Computed values

LiNi12O13 (R-3), u: 7.0, double counting: following, bands: r2scan, kelvin: 600, wavelength: 5000 by r2SCAN+DMFT at 600 K with U = 7 eV and no U on the anions -> band gap in the paramagnetic state (DMFT optics) 0.0 eV, 5000 nm optical reflectivity within DMFT 68 %, α(5000 nm) from DMFT 11.7 per μm, ratio of DMFT to DFT optical spectral weight up to 0.5 eV 6 %, solar absorptivity of the planar metal surface from dynamical mean-field theory 84 %, DMFT luminous transmittance of a 10 nm thick metallic film 84 %
SrSnBi2 (I-42d) by r2SCAN+rVV10 -> volume per atom 38.2 Å³/atom
LiNbO3-type zinc metagermanate by HSE -> volume per atom 9.5 Å³/atom
CuB2O4 (I-42d) by HSE -> theoretical E_g^dir 3.76 eV; vs observed: optical gap 3.8 eV (onset of charge-transfer absorption; weaker crystal-field absorption at 1.35-2.5 eV)
TaNbMo2C2N2 (Pmm2) by r²SCAN -> r2SCAN plasma frequency 2.42 eV, 300 K resistivity of 8-nm-wide square nanowires calculated with the r²SCAN functional 39.5 μΩ cm, phonon contribution to the resistivity at 77 K (Ziman formula, r2SCAN meta-GGA) 1.43 μΩ cm, Drude relaxation time at 300 K (r2SCAN) 39.4 fs, r2SCAN phonon-limited TCR at 300 K 0.497 % per K, resistivity anisotropy ρ_max/ρ_min (r2SCAN) 1.74
alpha-calcium metasilicate(112) slab (C2/c) by r²SCAN -> surface formation energy 0.86 J m-2
CoNi2Si6 (Immm) by r²SCAN -> mass density 5.01 g/cc, decomposition energy (negative if stable) -3 meV atom⁻¹, atomization energy per atom 5.09 eV per atom, Fermi-level density of states 0.12 per eV per atom
CoBO3 (R-3c), temperature: 300, grain: 20 by Boltzmann equation in r2SCAN -> average κ_L at 300 K (BTE, r2SCAN) 68.55 W/m-K, lowest directional κ_L at 300 K (r2SCAN, phonon BTE) 64.57 W/m-K, max/min LTC anisotropy at 300 K (DFT-r2SCAN + BTE) 1.09, mean relative spectral width of the phonon modes at 300 K from Boltzmann transport theory at the r²SCAN level 0.45 %, off-diagonal share of the lattice thermal conductivity at 300 K from r2SCAN Boltzmann transport 0.49 %, average lattice thermal conductivity at 300 K for a grain size of 20 nm (r2SCAN) 15.4 W/m-K